DFT results

| Compound | Symmetry | System | Theory | Remark | Result |
|---|---|---|---|---|---|
| amorphous SiO$_2$ slab bearing 4.1 OH per square nanometer of surface | - | band of the scissor of CH2 bonded to two C (mixed with the antisymmetric deformation of CH3 bonded to C; one mode per cell) at the reacting site after the step O-H* + Si(nPr)Cl3 → O-Si(nPr)Cl2* + HCl, cell area 1.5 nm² | rev-vdW-DF2 | not checked against measurements; one small patch, and a learned potential made the glass; the product may have lower forms | infrared band strength per cell for out-of-plane polarisation 0.3 km/mol |
| monoclinic ZrO$_2$ | P2$_1$/c | complex formed by substitutional Cl on the O site and an interstitial H atom ($\mathrm{Cl_{O}}$–$\mathrm{H_{i}}$), charge 0, at a 3-fold site of O, C1 symmetry, local vibrational mode: the highest of 3 | RPBE at r2SCAN's lattice | - | vibrational wavenumber in the harmonic approximation using a cell with 72 sites and a single k point 1500 cm⁻¹ |
| polar orthorhombic (Pca21) HfO2 with Al on 6.25% of the cation sites and compensating vacancies on 1.56% of the O sites | - | (001) film at -3% biaxial strain, one quasi-random Hf30Al2O63 cell, uniform polarization reversal through the tetragonal structure | r2SCAN+rVV10 | this method missed its lab check; real films switch at far lower fields | theoretical intrinsic coercivity from the steepest slope of the polarization-reversal path, forward 15.5 MV/cm; E$_c$ (intrinsic, max. path slope, backward) 14.8 MV/cm |
| Ti(NH$_2$)Br* → Ti(NH)Br* + H* on N/Ti-terminated TiN(100) | - | - | harmonic transition-state theory on rev-vdW-DF2 | this method missed its lab check on barriers; the barrier may be too low, as DFT didn't follow the whole path | log10 k$_{fwd}$ (s⁻¹) at 200 °C 5.8; log10 k$_{fwd}$ (s⁻¹) at 300 °C 7.0; log10 k$_{fwd}$ (s⁻¹) at 400 °C 7.9; log10 of the reverse reaction rate per site in s⁻¹ at unit coverages and 300 °C 11.3 |
| layered Ruddlesden-Popper perovskite Ca$_4$Hf$_3$O$_{10}$ | - | SG P21/c, stress = 0, ideal RP axes a ≤ b | PBEsol on r2SCAN+rVV10 geometries | not checked against measurements; the Ruddlesden-Popper cell can't hold tilts that may lower it | mean Z*$_{aa}$(O) -2.62 e; mean Born effective charge Z*$_{bb}$ of O -2.62 e; Born effective charge along c averaged over all O ions -2.56 e |
| 5-layer stack of WS2 in AbA CaC BcB CbC BcB stacking | - | site letters run upward through the stack, cations lowercase and anions uppercase | rev-vdW-DF2 | not checked against measurements | interplanar spacing across the van der Waals gap between layers 1 and 2 from the bottom 3.051 Å; interplanar spacing across the van der Waals gap between layers 2 and 3 from the bottom 3.050 Å; interplanar spacing across the van der Waals gap between layers 3 and 4 from the bottom 3.055 Å; interplanar spacing across the van der Waals gap between layers 4 and 5 from the bottom 3.056 Å |
| h-BN | P6$_3$/mmc | substitutional Ta on the B site (TaB) | r2SCAN+rVV10 with HSE06 band edges | spin-orbit coupling matters here, and is left out; less sure for a partly filled d or f shell; an unsure finite-size correction; the host's gap may be too narrow | (2+/+) charge transition level above the VBM 2.02 eV; (2+/+) charge transition level below the CBM 3.49 eV |
| amorphous Al2O3 with 7.2 OH per nm², carrying the product of Mo(cht)(CO)3 → Mo(cht)(CO)2* + CO | - | reaction Mo(cht)(CO)2* + H2 → MoH(CO)2(cht·H)*, 1.11 nm² supercell | HSE06-D3(BJ)//r2SCAN+rVV10 | not checked against measurements; a higher saddle may lie on the way; one patch of a glass that a learned potential made; the slab has a lower form | activation barrier relative to the adsorbed state 1.31 eV; ΔE‡ relative to the separated reactants 1.16 eV |
| hafnon (HfSiO$_4$) | - | oxygen divacancy (VO–VO), charge -3, spin 1/2, about C1 symmetry, nucleus: O with 1 Si at 1.71 Å and 2 Hf at 2.08 to 2.17 Å, 3.76 Å from the atom with the most spin | HSE06 | the sign means little, as η is near 1 | ¹⁷O nuclear quadrupole coupling e²Qq/h 2.58 MHz; η 0.98 |
| amorphous InGaZnO4 of low density (5.24 g/cm³) | - | O atom (bonded to 2 In and 1 Ga; 2.74 Å from the defect) at an O vacancy (charge 0; the missing O was bonded to 2 In and 1 Ga; nearest metals In at 1.7 Å, In at 1.8 Å, Ga at 2.2 Å, Ga at 2.9 Å and In at 3.4 Å) | HSE06 on r2SCAN geometries | such values missed their lab check; a learned potential made the glass | ¹⁷O C_Q 3.93 MHz |
| bare Ru(0001) | - | reaction RuCp2 → C10H9Ru* + H* (by C-H scission; RuCp2 = bis(cyclopentadienyl)ruthenium) at a full inhibitor layer of butylphosphonic acid (bound by BuPO3H2 → PC4H10O3* + ½ H2; 5.7 per nm²), less one molecule per cell,, 1.57 nm² cell, gas at 10 Pa | transition-state theory on r2SCAN+rVV10 | not checked against measurements; an unconfirmed saddle; assumes that the H is carried off; the reference layer relaxed to a lower form; the top may be a constrained point on the way into the layer; with estimated vibrations | common logarithm of the net per-site reaction rate in s⁻¹ at 150 °C, competition from other reactions ignored -16.0; common logarithm of the net per-site reaction rate in s⁻¹ at 250 °C, competition from other reactions ignored -13.0; common logarithm of the net per-site reaction rate in s⁻¹ at 350 °C, competition from other reactions ignored -10.9 |
| Ga_Ir in the first atomic plane of stepped Ir(211) | - | - | rev-vdW-DF2 | this method missed its lab check on pure metals | ΔE$_{sub}$ (Ga from GaH$_3$(g) − 3/2 H$_2$(g), Ir to Ir(s)) -3.44 eV; segregation energy ΔE$_{seg}$ referenced to a like site 4.6 Å beneath the surface (negative values favour this site) -1.80 eV |